| Compound | Method | Remark | Result |
|---|---|---|---|
| tetragonal CoPt(101) deposited on trigonal Mg3Sb2(0001) | r2SCAN+rVV10 with HSE06 band edges | this method failed a lab check: a barrier's change between two metals on one substrate | electron injection barrier -0.39 eV; hole injection barrier 0.91 eV |
| Al2O3–largely disordered MgZn interface | r²SCAN | a learned potential made the glass | work function Φ of the detached electrode 3.587 eV; unrelaxed interfacial separation energy per unit area 2.099 J/m^2 |